Computed values

## bare TiN(100) versus amorphous HfO2 with 6.7 OH per nm², initial uptake of tetrakis(dimethylamido)hafnium after the inhibitor butylphosphonic acid (100 Pa; a full layer wherever it stays), precursor at 10 Pa
transition-state theory on r²SCAN+rVV10 (no better than guessing on published processes) results
remark: this method missed its lab check on sticking probabilities; first steps on ideal surfaces, not a film's selectivity; one patch of a glass that a learned potential made; this approach missed its lab check on selectivity; uptake on HfO2 is rough; uptake on TiN(100) may be too low
log10(rate on TiN(100) / rate on HfO₂) at 150 °C: -74.0
log10(rate on TiN(100) / rate on HfO₂) at 250 °C: -59.8
log10(rate on TiN(100) / rate on HfO₂) at 350 °C: -50.1